DFT results

## Cs2 Hf1 O3 [Cmcm, #63], (311) slab
r2SCAN meta-GGA results
surface energy per unit area: 0.48 J/m^2